Simulation summary

We ran r2SCAN with HSE06 band edges on amorphous ZrO₂ with a W₃Ir overlayer (remark: a learned potential made the glass; doubtful) and found that its EF − Ev at the interface is 3.81 eV.
When amorphous Al₂O₃ with an IrSi₃ overlayer is calculated with r2SCAN with HSE06 band edges (remark: a learned potential made the glass; doubtful), the EF − Ev at the interface is 4.24 eV.
When amorphous ZrO₂ with a Be₃In overlayer is calculated with r2SCAN with HSE06 band edges (remark: a learned potential made the glass; doubtful), the EF − Ev at the interface is 4.221 eV.
When crystalline MgTa on amorphous Al2O3 is calculated with r2SCAN with HSE06 band edges (remark: a learned potential made the glass; doubtful), the EF − Ev at the interface is 4.801 eV.
When amorphous SiO₂ with a TaW overlayer is calculated with r2SCAN with HSE06 band edges (remark: a learned potential made the glass; doubtful), the EF − Ev at the interface is 5.206 eV.
We ran r2SCAN with HSE06 band edges on amorphous ZrO₂ with a Co₃Tl overlayer (remark: a learned potential made the glass; doubtful) and found that its EF − Ev at the interface is 3.741 eV.
We ran r2SCAN with HSE06 band edges on largely disordered Ba3Al on amorphous ZrO2 with 2 O/nm² between them (remark: a learned potential made the glass; doubtful) and found that its EF − Ev at the interface is 4.467 eV.
When the amorphous Ta₀.₆P₀.₄O₂.₅/GaN interface is calculated with r2SCAN with hybrid band edges (remark: a learned potential made the glass), the valence-band edge of GaN above that of Ta₀.₆P₀.₄O₂.₅ is 1.275 eV.